Calculated properties

- ordered Ga₀.₂In₀.₈N [I-4m2, tetragonal]: TM volume 14.7 Å³ per atom
- InGaAlSb2As [Cc]: HSE06 formation energy -0.32 eV per atom
- ScAu5 [F-43m], on the lattice of YAu5: r2SCAN (remark: without LO-TO splitting) highest zone-center phonon 226 cm⁻¹
- BaSnF₆ [Fm-3m, cubic], -0.8% biaxial strain parallel to (001): PBEsol+D3 lowest optical phonon at the zone centre (negative if imaginary) -64.58 cm⁻¹
- PbGe₂Si₅ [I-42m, tetragonal]: HSE06 (remark: without LO-TO splitting) highest zone-center phonon 495 cm⁻¹
- Ge₂S₃ [R-3, rhombohedral]: rVV10 (remark: without LO-TO splitting) highest zone-center phonon 274 cm⁻¹
- MoMn2Pt [P4/mmm]: TM (remark: doubtful: it relaxed to a cell whose proportions differ from the given one's by over 8%) magnetic moment 0.99 μB per atom
- Ag₃Tl₂BiO₆ [C2/m, monoclinic]: PBEsol (remark: doubtful: the cell and its end members may not have kept one structure) energy of mixing from AgTlO2 and AgBiO2 in the R-3m structure -26.60 meV/atom